Calculated properties

atomic H adsorbed on Mo(110) precovered with 5.3 H per nm², 1.12 nm² cell by rev-vdW-DF2 => net atoms-in-molecules (AIM) charge of the adsorbate -0.46 e, adsorbate-induced work function change -0.06 eV, highest harmonic vibrational frequency of the adsorbate 1112 cm^-1
PCl$_3$/TiN(100) adsorption system with a bare substrate, coverage 0.86 per nm², reacted: split into PCl2 (on Ti) and Cl (on Ti), 1 P-Cl bond opened by rev-vdW-DF2 => shortest Cl_ads–Ti_surf bond distance 2.36 angstrom
isolated Li atom on free-standing monolayer 1H-MoS$_2$ containing a tilt grain boundary of misorientation angle 21.8° made of 5- and 7-membered rings with S-S homoelemental bonds, where it lands by r2SCAN+rVV10 (remark: the spin state depends on the k-mesh) => Hirshfeld magnetic moment of Li 0.00 μ_B, total magnetic moment 3 μ_B
gallium arsenide, Co$_{\mathrm{Ga}}$, charge -1, 3 unpaired electrons, no free-carrier scattering, 1e20 defects/cm³ by HSE06 (partly with r2SCAN force constants) + T-matrix and Boltzmann transport (remark: the same calculation in r2SCAN missed its lab check on dopants that give free carriers; the defect's scattering is probably a little low; leaves out scattering by the defect's spin or reorientation; the change in the bonds probably reaches beyond the atoms calculated) => lattice thermal conductivity κ$_L$ at 300 K including only the force-constant perturbation of the defect 40.7 W/m·K
elementary step TiI₄* + SiI₃* → TiI₃* + SiI₄* on Si-terminated C54-TiSi₂(111) by harmonic transition-state theory on optB88-vdW//rev-vdW-DF2 (remark: the same calculation in rev-vdW-DF2 missed its lab check on barriers; close to its periodic image, so may depend on the cell's size) => log₁₀(k$_1$/s⁻¹), forward step, per site with θ = 1 for each adsorbed reactant, T = 200 °C 4.9, log₁₀(k$_1$/s⁻¹), forward step, per site with θ = 1 for each adsorbed reactant, T = 300 °C 6.2, log₁₀(k$_1$/s⁻¹), forward step, per site with θ = 1 for each adsorbed reactant, T = 400 °C 7.2, 300 °C reverse rate constant per site at unit coverages, log10(k/s⁻¹) 11.7
monoclinic AuAl (P2$_1$/m, #11), Al$_{\mathrm{i}}$, in an open site, not as a dumbbell, lowest such form found, cell with β = 92° by RPBE + dilute-defect thermodynamics (remark: not checked against measurements) => apparent defect formation energy at 300 °C, stoichiometric composition 1.71 eV, apparent defect formation energy at 300 °C, 0.2 at.% excess Al 1.37 eV, apparent defect formation energy at 300 °C, 0.2 at.% excess Au 2.27 eV
a Si vacancy near the interface of pseudomorphic Si0.5Ge0.5 on Si(001), 0.7 Å into the Si0.5Ge0.5 from interface 1, at a site bonded to 2 Ge + 2 Si by HSE06 (remark: one site in one model) => total spin moment in charge state -1 1 μ_B, shortest Si···Si separation across the vacancy, charge state -1 2.74 angstrom, Hirshfeld spin population of the most spin-polarized atom, Ge, charge state -1 0.21 μ_B
Pca2_1 HfO$_2$ (011) slab in vacuum (8 cation layers), polar axis c, 1×2 cell, with 3 × (F⁻ added on the positive face and O replaced by F on the negative face) per 74 Å² cell by r2SCAN+rVV10 (remark: not checked against measurements; it may have no barrier to the lower form; only metastable) => effective coordination number in cation layer 7, counted from the positively polarized surface 6.5, effective coordination number in cation layer 8, counted from the positively polarized surface 5.3
bixbyite indium oxide (Ia$\bar{3}$, #206), Ag$_{\mathrm{In}}$, C2-symmetric In site, neutral by r2SCAN + T-matrix and Boltzmann transport (remark: this method missed its lab check; the change in the bonds probably reaches beyond the atoms calculated) => lattice thermal conductivity (LTC) with 1 × 10^17 defects/cm^3 at T = 300 K 13.4 W/m·K, lattice thermal conductivity at 300 K for a defect concentration of 1 × 10¹⁸ cm⁻³ 13.4 W/m·K, phonon contribution to the thermal conductivity at 300 K with 1 × 10¹⁹ defects per cm³ 13.4 W/m·K, κ$_L$ at 300 K with 1 × 10²⁰ defects/cm³ 12.7 W/m·K, k$_L$ (300 K, defect conc. 1e21 cm⁻³) 9.65 W/m·K
amorphous 4:2:3 indium-gallium-zinc oxide, O atom (neighbours Zn at 2.04 Å (which has 4 O), In at 2.16 Å (5 O), In at 2.25 Å (5 O), In at 2.27 Å (6 O); 2.88 Å from the defect) at an O vacancy (charge 0; the missing O was bonded to 2 In and 2 Ga; nearest metals Ga at 1.5 Å, Ga at 1.9 Å, In at 2.4 Å, In at 2.5 Å and Zn at 3.5 Å) by LAK ΔSCF on r2SCAN geometries (remark: not checked against measurements; a learned potential made the glass; it may ionize in a larger cell) => O 1s core-level shift (CLS) from the mean O binding energy in the pristine film -0.13 eV
the gas-phase reaction Hdmap → CH3NCH2CH(CH3)OH + CH3, Hdmap: 1-dimethylamino-2-propanol by CCSD(T)//PBE0-D3(BJ) (remark: not checked against measurements) => 298 K enthalpy of reaction 325.3 kJ/mol
gas-phase reaction SiMe2F2 → SiMe2F + F by CCSD(T)//PBE0-D3(BJ) => reaction enthalpy for bond cleavage at 298 K 683.0 kJ/mol
CH₃CNCH(ads) → CH₃CNC(ads) + H(ads) on Ni-terminated δ-Ni₂Si(100) (axes b < a < c) by harmonic transition-state theory on r2SCAN+rVV10//rev-vdW-DF2 (remark: the same calculation in rev-vdW-DF2 missed its lab check on barriers) => base-10 logarithm of the forward reaction rate constant in s⁻¹ at 200 °C 7.7, base-10 logarithm of the forward reaction rate constant in s⁻¹ at 300 °C 8.6, base-10 logarithm of the forward reaction rate constant in s⁻¹ at 400 °C 9.2, 300 °C reverse rate constant per site at unit coverages, log10(k/s⁻¹) 8.2
c-C(CH$_3$)CH$_2$CH$_2$CH$_2$CH/Ir(211) by optB88-vdW//rev-vdW-DF2 (remark: the same calculation in rev-vdW-DF2 missed its lab check) => ΔE$_{ads}$ (negative for stable adsorption) -2.19 eV, formation energy relative to CH$_4$(g) and H$_2$(g) 3.06 eV
gaseous IrI(CO), name: carbonyliodoiridium by ωB97X-D3(BJ) (remark: a ground state's spin is unsure) => r(Ir-I) 2.564 angstrom, r(Ir-C) 1.884 angstrom, angle C-Ir-I 169 °
gallium phosphide, N$_{\mathrm{P}}$, neutral, 1e20 defects/cm³ by r2SCAN + T-matrix and Boltzmann transport (remark: this method missed its lab check) => κ$_{lat}$ at 300 K with boundary scattering (L = 20 nm) 7.11 W/m·K, κ$_{lat}$ at 300 K with boundary scattering (L = 100 nm) 18.1 W/m·K, κ$_{lat}$ at 300 K with boundary scattering (L = 1000 nm) 44.6 W/m·K